Computed values

## hydroxylated α-Al2O3(0001), with 15.3 bridging OH per nm², ordered monolayer of the silanetriol C10H7F17O3Si (O-H* + R-Si(OH)3 → O-Si(OH)2R* + H2O, R = 1H,1H,2H,2H-perfluorodecyl), 2.56 molecules per nm², 1 per cell
r²SCAN+rVV10 on rev-vdW-DF2 geometries results
remark: not checked against measurements; the silanes aren't cross-linked
reaction energy per molecule relative to the uncoated surface and gas-phase molecules (negative = favorable): -1.27 eV

## (111) face of bare copper, ordered monolayer of the phosphonic acid C2H7O3P (R-PO(OH)2 → RPO3H* + ½ H2, R = ethyl), Γ = 4.55 molecules nm⁻², 1/cell
rev-vdW-DF2 results
remark: not checked against measurements
reaction energy per molecule relative to the uncoated surface and gas-phase molecules (negative = favorable): -1.46 eV
monolayer formation energy per unit area from the uncoated surface and the gas (negative if favourable): -6.7 eV/nm²
φ (uncoated substrate): 5.06 eV

## (0001) face of bare ruthenium, ordered monolayer of the phosphonic acid C10H6F17O3P (R-PO(OH)2 → RPO3* + H2, R = 1H,1H,2H,2H-perfluorodecyl), Γ = 3.17 molecules nm⁻², 2/cell
rev-vdW-DF2 results
remark: not checked against measurements
reaction energy per molecule relative to the uncoated surface and gas-phase molecules (negative = favorable): -2.57 eV
monolayer formation energy per unit area from the uncoated surface and the gas (negative if favourable): -8.2 eV/nm²
φ (uncoated substrate): 5.35 eV